Calculated properties

Calculations on YCo2P2 (I4/mmm) with r2SCAN (remark: without LO-TO splitting) yield a highest phonon wavenumber at q = 0 (without LO–TO splitting) of 383 cm⁻¹.

With PET-OMAD-S (machine-learned potential), we obtain for TiMo2C3 (I4/mmm) a volume per atom of 10 Å³ per atom.

Calculations on PtNb (Pmma) (+5.4% shear strain between [010] and [001]) with SG4 yield a lowest zone-centre optic mode frequency (negative when imaginary) of 90.39 cm⁻¹.

With HSE06, we obtain for Ti2BiLiO6 (P4mm) a formation energy from the elements of -2.5 eV/atom.

Calculations on LaK2RbCl6 (R3) (+4.5% uniaxial strain along [0001]) with PBEsol yield a volume per atom of 36 Å³ per atom.

With PBEsol, we obtain for Hg4SnSe2Te3 (Cm) a formation energy from the elements of -0.2 eV/atom.

Calculations on ordered In0.8Ga0.2Sb (I-4) with r2SCAN yield a formation energy from the elements of -0.2 eV/atom.

With r2SCAN, we obtain for Mg2ZnSe2Te (I-4m2) (remark: without LO-TO splitting) a highest phonon wavenumber at q = 0 (without LO–TO splitting) of 322 cm⁻¹.

Calculations on TiK2TeO6 (Fm-3m) with LDA+U yield a lowest zone-centre optic mode frequency (negative when imaginary) of 141.9 cm⁻¹, an ε∞ (isotropic average) of 5.098, a n∞ (orientational average) of 2.258 and a double refraction (ne − no) of 0.000.

Calculations on BiSbNb2O8 (Cm) with mBJ yield an electron effective mass m* of 1.18 mₑ.

Calculations on D019 Ir3W (P63/mmc) with optB88-vdW yield a formation energy from the elements of -0.4 eV/atom.

Calculations on Ge5C (I-4m2) with PBEsol (remark: doubtful) yield a 300 K lattice-scattering resistivity in the basal plane of 51.10 μΩ·cm, a ρph(300 K) along c of 60.75 μΩ·cm, a λ of 0.178 and an electron MFP at room temperature of 14.77 nm.